Simulation summary

Task: estimate the DFT (PBE) result for Bi substituting for Si in tetragonal ordered Ge0.5Si0.5S2 [I-4] (1 in every 5 substituted).
Answer: total magnetic moment per cell 1 μB and maximum atom-resolved spin moment 0.118 μB

Task: estimate the DFT (PBEsol) result for a neutral S vacancy defect in rhombohedral Mn1 S3 Sb1 [R-3] (cell size N_atoms = 30).
Answer: total magnetic moment per cell 0.000 μB and maximum atom-resolved spin moment 3.499 μB

Task: estimate the DFT (PBE) result for Cd substituting for In in hexagonal ordered InGa0.5Al0.5O3 [P-6m2] (1 in every 6 substituted).
Answer: total magnetic moment per cell 1 μB and maximum atom-resolved spin moment 0.113 μB

Task: estimate the DFT (PBE) result for Ge substituting for Al in cubic Al1 Cs1 O2 [Fd-3m] (1 in every 8 substituted).
Answer: total magnetic moment per cell 0.926 μB and maximum atom-resolved spin moment 0.147 μB

Task: estimate the DFT (PBEsol) result for neutral Al on the P site in monoclinic ordered Ga0.25Al0.75P0.25As0.75 [Pm] (cell size N_atoms = 32) (remark: doubtful: the moment doesn't fit the electron count, so bands are partly filled on this k-mesh).
Answer: total magnetic moment per cell 1.853 μB and maximum atom-resolved spin moment 0.173 μB

Task: estimate the DFT (LDA) result for Zn substituting for Al in rhombohedral Al1 Bi1 La1 O6 Sc1 [R3] (1 in every 4 substituted).
Answer: total magnetic moment per cell 0.953 μB and maximum atom-resolved spin moment 0.062 μB

Task: estimate the r2SCAN+D3(BJ) result for Ga substituting for Ge in tetragonal ordered Ge0.2Si0.8C [I-4m2] (1 in every 5 substituted) (remark: doubtful).
Answer: total magnetic moment per cell 0.459 μB and maximum atom-resolved spin moment 0.019 μB

Task: estimate the rSCAN result for Mn substituting for Li in rock-salt LiBr [Fm-3m] (12.5% Mn) (remark: doubtful: the moment doesn't fit the electron count, so bands are partly filled on this k-mesh).
Answer: total magnetic moment per cell 4.469 μB and maximum atom-resolved spin moment 3.926 μB

Q: What does DFT (LDA) give for neutral Te on the Bi site in a sheet of Bi1 Sb1 Sn1 Te4 (cell size N_atoms = 28) (remark: doubtful: the moment doesn't fit the electron count, so bands are partly filled on this k-mesh)?
A: The total magnetic moment per cell is 0.539 μB and the maximum atom-resolved spin moment is 0.088 μB.

Task: estimate the DFT (r2SCAN) result for a neutral P-on-Al antisite in InAlPSb [P3m1] (36-atom cell) (remark: doubtful).
Answer: total magnetic moment per cell 0.249 μB and maximum atom-resolved spin moment 0.024 μB

Q: What does DFT (r2SCAN) give for vanadium substituting for Sn in triclinic Cd2 Ge1 O8 Sn2 [P-1] (1 in every 4 substituted)?
A: The total magnetic moment per cell is 1 μB and the maximum atom-resolved spin moment is 1.017 μB.

Q: What does DFT (PBE) give for a neutral Y vacancy in NaYS2 [R-3m] (28-atom cell) (remark: doubtful: the moment doesn't fit the electron count, so bands are partly filled on this k-mesh)?
A: The total magnetic moment per cell is 2.847 μB and the maximum atom-resolved spin moment is 0.204 μB.